First-principles data

Task: estimate the r2SCAN result for an O vacancy near the interface of nitrided SiO2 on the polar faces of 4H-SiC (0.9 Å into the amorphous SiO2 from interface 1, the Si face, (0001), of 4H-SiC against nitrided SiO2, at a site bonded to 2 Si) (remark: one site in one model; shallow levels aren't counted).
Answer: most stable charge state from the VBM to the CBM of 4H-SiC 0.00 e